crystal & space group & theory & remark & heat of formation [eV per atom] \\
\hline
AuIn$_6$La$_6$NiPt$_4$ & P$\bar{6}$2m & DFT (r2SCAN) & - & -1.0 \\
C$_2$FeY$_2$ & C2/m & hybrid DFT (HSE06) & doubtful: it includes the strain energy of another functional's geometry & -0.2 \\
As$_3$Ba$_2$Cu$_3$Sr & R32 & PBEsol+D3 & doubtful: it includes the strain energy of another functional's geometry & -0.7 \\
C$_3$NP$_2$RhSr$_3$ & Pm & r2SCAN+rVV10 & - & -0.4 \\